At the r2SCAN level, BeMg3SeTeS2 (space group #8) (ε_[010] = +1.6%, uniaxial) shows a calculated band gap Eg of 3.21 eV. At the r2SCAN level, ilmenite-type ZnGeO3 (lattice parameters set to ZnTiO3 values) shows a calculated band gap Eg of 2.76 eV. At the HSE06 level, Pd8Si3Ge (space group I4mm) shows a calculated band gap Eg of 0.00 eV. According to HSE06, CsK2InCl6 (space group #146) (+1% biaxial strain parallel to (0001)) has a calculated band gap Eg of 5.22 eV.